{"formula": "ordered Sn1.75Si0.25O", "sg": "P-4", "xc": "DFT-r2SCAN", "net magnetization [μ_B/atom]": 0.00}